First-principles data

At the r2SCAN+rVV10 level, Ca2CN2Te [P2/m] shows a density of 3.44 g/cm³, an energy above competing phases of 56 meV/atom and a cohesive energy of 5.33 eV/atom. According to r2SCAN+rVV10, RePdCl6 [P21/c] has a density of 4.46 g/cm³ and a cohesive energy of 3.34 eV/atom.